Calculated properties

Task: estimate the r²SCAN result for LuThAl6 (space group P-6m2).
Answer: V/N 20 Å3/atom

Task: estimate the GGA-PBEsol result for substitutional germanium on the silicon site (next to 3 Co, 6 Si and 1 Ti) in Co1 Ni1 Si6 Ti1 (space group #156) (1 in 24) (remark: doubtful: it includes the strain energy of another functional's geometry).
Answer: ΔE_sub 0.6 eV

Task: estimate the revPBE+D3(BJ) result for the (001) surface of CaBi2 (space group Cmcm) (4.5 Å film) (remark: doubtful).
Answer: electronic DOS in a window of about ±0.2 eV centered on the Fermi energy 0.791 states/eV per atom

Experiment gives TlPbI3 (Cmcm) a band gap of 2.3 eV.
Q: What does HSE06@PBE give for thallium lead triiodide (space group #63)?
A: The calculated VBM–CBM gap is 2.8 eV.

Q: What does PET-OMAD-S (machine-learned potential) give for N3 Nb2 Si1 (space group #164)?
A: The V/N is 10 Å3/atom.

Q: What does GGA-PBE give for the (001) surface of rock-salt TaC (space group Fm-3m) (11.1 Å film)?
A: The electronic DOS in a window of about ±0.2 eV centered on the Fermi energy is 0.329 states/eV per atom.

Q: What does LAK give for Sn3Si3C2Ge4 (space group Pmm2)?
A: The electronic DOS in a window of about ±0.4 eV centered on the Fermi energy is 0.102 states/eV per atom.

Q: What does GGA-PBE give for neutral lithium in an interstitial position in sodium iron trifluoride (space group #63) (30-atom cell)?
A: The largest host-atom relaxation distance is 0.191 angstrom.

Task: estimate the GW (G₀W₀@PBE) result for ordered Na0.5Li0.5NbO3 (space group #146).
Answer: calculated VBM–CBM gap 4.6 eV

Q: What does PBE+D3(BJ) give for a nanosheet of Nb3 S4 Se2 (space group #1) (1 layer)?
A: The cleavage energy Ecl is 0.6 J/m².

Q: What does GGA-PBE give for the (100) surface plane of Ga2 Nb3 (space group #127) (10.4 Å film)?
A: The mean nearest-neighbour (NN) spacing is 2.629 angstrom, the slab thickness between the outermost nuclei is 9.259 angstrom and the shortest interatomic distance is 2.542 angstrom.

Task: estimate the GGA-PBEsol result for the (110) surface plane of Co4 Fe1 (space group #139) (3.5 Å film).
Answer: magnetic moment 2.0 μB/atom